bare W(110) substrate, ordered monolayer of the phosphonic acid C12H24F3O3P (R-PO(OH)2 → RPO3H* + ½ H2, R = 12,12,12-trifluorododecyl), coverage 4.72 molecules nm⁻², 1 per surface cell | rev-vdW-DF2 (remark: this kind of calculation missed its lab check) | monolayer thickness (from the uncoated surface's top atom to the molecules', not counting H): 17.2 Å
bare Ru(0001) substrate, ordered monolayer of the thiol C8H18S (R-SH → RS* + ½ H2, R = octyl), coverage 4.54 molecules nm⁻², 2 per surface cell | rev-vdW-DF2 (remark: this kind of calculation missed its lab check) | monolayer thickness (from the uncoated surface's top atom to the molecules', not counting H): 10.1 Å